First-principles data

## BHCl2* → BHCl* + Cl* on Rh(100)
rev-vdW-DF2 results
remark: further bonds break past the saddle
TS Cl···B distance (bond cleavage): 2.20 angstrom
imaginary frequency of the transition state (magnitude, rigid slab): 158 1/cm
net Bader charge of the adsorbate at the transition state: -0.24 e
ZPE difference between transition state and initial state: -0.02 eV